Computed values

MoRhSi (Pnma)
functional: DFT-r2SCAN
heat of formation: -0.6 eV per atom

Zr2Ir3Ga9 (Cmcm, no. 63)
functional: DFT-r2SCAN
heat of formation: -0.6 eV per atom

LiZr3Ir4 (I4/mmm)
functional: DFT-r2SCAN
heat of formation: -0.8 eV per atom

SrLaNiTaO6 (F-43m, no. 216)
functional: r2SCAN+U
heat of formation: -3.1 eV per atom

Sc2Ti2Sb2N (I4/mmm, no. 139)
functional: DFT-r2SCAN
heat of formation: -1.2 eV per atom

K2TlGaF6 (R-3, no. 148)
functional: DFT-r2SCAN
heat of formation: -2.8 eV per atom

CaCu2O3 (Cmmm, no. 65)
functional: DFT-r2SCAN
heat of formation: -1.6 eV per atom

Cd2ScSbO6 (R3, no. 146)
functional: DFT-r2SCAN
heat of formation: -2.1 eV per atom

Cs3PbIn3Br8 (R-3m, no. 166)
functional: r2SCAN+rVV10
heat of formation: -1.3 eV per atom

Hf3Ti2Zn3 (Immm, no. 71)
functional: DFT-r2SCAN
heat of formation: -0.2 eV per atom

K2NaUBr6 (P21/c)
functional: r2SCAN+U
heat of formation: -1.9 eV per atom

Rb2Li2RhO4 (C2/m, no. 12)
functional: DFT-r2SCAN
heat of formation: -1.5 eV per atom

C2H5ClCuO4 (P2_1/c, no. 14)
functional: r2SCAN+rVV10
heat of formation: -0.9 eV per atom

AuPS2 (Cm)
functional: r2SCAN+rVV10
heat of formation: -0.1 eV per atom

Ta3ZnC2 (P63/mmc)
functional: DFT-r2SCAN
heat of formation: -0.5 eV per atom

Sr2ZnGe3 (Fmmm)
functional: DFT-r2SCAN
heat of formation: -0.6 eV per atom